Computed values

Sn2PbGeSe4, sheet by GGA-PBE -> alloy formation energy referenced to the corresponding SnGeSe2 and SnPbSe2 sheets -0.533 meV per atom